Calculations on N_O near the a-HfO2/a-In3GaZn2O8 interface (6.4 Å into the amorphous In3GaZn2O8 from interface 1, at a site bonded to 1 Ga + 2 In + 1 Zn) with HISS (remark: one site in one model; a metastable level in HSE06; the glass itself may hold the carrier; includes a wider rearrangement of the stack; the same calculation in HSE06 missed its lab check) yield a (+2/+1) charge transition level above the a-In3GaZn2O8 VBM of 3.04 eV and a (+2/0) charge transition level above the a-In3GaZn2O8 VBM of 2.48 eV.